First-principles data

α-HfNBr | HSE06+D3 | magnetic moment: 0.00 μB/atom
TaTe$_{3}$ [P2$_{1}$/m] | r²SCAN | spin polarisation of the current, negative for the minority spin: 0.0 % | lowest plasma frequency of any direction: 0.99 eV | highest plasma frequency of any direction: 5.45 eV | resistivity times mean free path: 30.2 10⁻¹⁶ Ω m² | resistivity times mean free path, along the best axis: 14.2 10⁻¹⁶ Ω m² | resistivity times mean free path, along the worst axis: 226.1 10⁻¹⁶ Ω m²